crystal	system	theory	remark	result
tetragonal (P4mm) PbZr0.5Ti0.5O3(001) sandwiched between SrO-terminated SrRuO3(001) electrodes under short-circuit conditions	17 cation planes thick, ending in (Zr,Ti)O2, ordered alloy, cubic perovskite SrRuO3 strained to fit the film, abrupt single-domain model	r²SCAN+rVV10	not checked against measurements	out-of-plane strain εzz in the middle of the film (vs. bulk at the same in-plane lattice constants) -1.5 %; average out-of-plane polar off-centering of cations relative to anions in the bulk 0.42 Å
bare monoclinic HfO2(001) substrate	ordered monolayer of the phosphonic acid C6H7O3P (R-PO(OH)2 → RPO3H* + H*, R = phenyl, H* on a surface anion), areal density 2.53 nm⁻², 2-molecule supercell	rev-vdW-DF2	this kind of calculation missed its lab check; protons moved, so the layer isn't quite the equation's product; includes a rearrangement of the surface	z_max(molecules) − z_max(uncoated surface), excluding H atoms 5.3 Å
Bi_Sn defect in a free-standing 1T-SnS2 monolayer	-	dielectric-dependent range-separated hybrid r²SCAN	such values missed their lab check	transition level ε(+/0) measured from the VBM 1.09 eV; transition level ε(+/0) measured down from the CBM 2.49 eV; Fermi-level position of the +1/0 charge-state transition, with the vacuum level as zero -6.93 eV; transition level ε(0/-) measured from the VBM 1.89 eV; transition level ε(0/-) measured down from the CBM 1.69 eV; Fermi-level position of the 0/-1 charge-state transition, with the vacuum level as zero -6.13 eV
amorphous-phase InGaZnO4	O atom (bonded to 1 Ga and 3 Zn; 3.41 Å from the defect) at interstitial H (charge +1; as a hydroxyl; nearest metals Zn at 2.3 Å, Ga at 2.4 Å, Zn at 2.8 Å, In at 3.0 Å and Ga at 3.1 Å)	LAK on r²SCAN geometries	such values missed their lab check; a learned potential made the glass; the structure isn't a minimum in HSE06; includes a lasting rearrangement of the glass	¹⁷O C_Q 2.65 MHz
Pca2₁ ZrO2:N (3.12% anion-site substitution, 1.56% of O sites vacant for charge compensation)	(001) epilayer, biaxial strain ε∥ = 0%, cell contents Zr32O61N2	DFT-r2SCAN	not checked against measurements	unit-cell parameter a 5.281 Å; b 5.075 Å; lattice constant c 5.115 Å
reaction H2O* + O* → 2 OH* on Ni-terminated δ-Ni2Si(100) (axes b < a < c)	-	harmonic transition-state theory on rev-vdW-DF2	this method missed its lab check on barriers	log10 k_fwd (s⁻¹ per site, unit coverages) at 200 °C 8.8; log10 k_fwd (s⁻¹ per site, unit coverages) at 300 °C 9.2; log10 k_fwd (s⁻¹ per site, unit coverages) at 400 °C 9.5; log10 of the reverse rate constant in s⁻¹ at 300 °C, per site at unit coverages 7.1
surface reaction CHCCHCHCCH_ads → CHCCHCHCC_ads + H_ads on single-crystal Mo(111)	-	harmonic transition-state theory on RPBE//rev-vdW-DF2	-	log10 of the rate constant of the forward reaction in s⁻¹ at 200 °C 8.3; log10 of the rate constant of the forward reaction in s⁻¹ at 300 °C 9.2; log10 of the rate constant of the forward reaction in s⁻¹ at 400 °C 9.8; log10 of the reverse rate constant in s⁻¹ at 300 °C, per site at unit coverages 5.5; log₁₀ of the surface reaction probability per collision from the gas phase at 300 °C 0.0
hydroxylated anatase TiO2(001) surface with a terminal OH density of 4.7 nm⁻²	reaction O-H* + AlMe3 → O-AlMe2* + CH4 (first ligand exchange), in-plane supercell area 1.28 nm²	RPBE//r²SCAN+rVV10	not checked against measurements; includes a rearrangement after desorption; other bonds change too	desorption energy of the gas-phase product -0.37 eV
the second intermediate in the aqueous cleavage of the In-As bond of InCl2(H2O)-AsH2 (a cluster model of InAs) by HF	3 further explicit waters, etchant at 1 mol/L, a path on which the metal first binds the new group; at this point: with the bond whole and a new group other than water on the metal	ωB97M-V/SMD//B3LYP-D4	-	WBI of the In–As bond to the leaving group 0.52; intrinsic atomic orbital (IAO) charge on the In center 1.23 e; IAO partial charge of the leaving arsenic atom 0.30 e; bond order (Wiberg) of the new In–F linkage 0.37
gas-phase reaction WO2F → WO2 + F	-	a collision-limit estimate on CCSD(T)//PBE0-D3(BJ) with Lindemann falloff	not checked against measurements	upper bound on the rate constant as log10(k/s⁻¹), 300 °C, 100 Pa N2 -39.2
isolated slab with 8 metal-atom layers built from bulk P21/c Hf0.5Zr0.5O2 in the (011) orientation	alternating Hf/Zr layers, coverage of 5 H2O per 38 Å² surface cell on each side	PBEsol on r²SCAN+rVV10 geometries	not checked against measurements; some molecules are loosely bound and turn easily; sensitive to the arrangement of H	size of the vacuum-level shift from one face to the other 0.02 eV
gas-phase conversion of SnCl2 to Sn(SiH3)Cl via silylation by SiH4 with release of HCl	-	r²SCAN-D4//ωB97X-D3(BJ)	not checked against measurements	molar reaction enthalpy ΔrH at T = 298 K 137.8 kJ mol⁻¹